Computed values

rutile GeO2, substitutional copper impurity at the germanium site, charge state 0, total spin 3/2, point group approx. Cs
functional: HSE06
total spin population on the Cu atoms: 1.13 electrons
total spin population on the Ge atoms: -0.01 electrons
total spin population on the O atoms: 1.89 electrons

C-type O3Y2, substitutional copper impurity at the yttrium site, q = +2, S = 1, 6-coordinate Y site, mean Y–O distance 2.28 Å, near-C1 symmetry
functional: DD-PBE0 on HSE06 geometries
remark: a lower, rearranged state exists
total spin population on the Cu atoms: 0.00 electrons
total spin population on the O atoms: 2.04 electrons
total spin population on the Y atoms: -0.03 electrons

α-quartz SiO2 (space group P3221), Sn on Si's site next to interstitial Cu, charge +2, spin 1/2, about C1 symmetry
functional: r2SCAN on HSE06 geometries
total spin population on the Cu atoms: 0.70 electrons
total spin population on the O atoms: 0.30 electrons
total spin population on the Si atoms: 0.00 electrons
total spin population on the Sn atoms: 0.00 electrons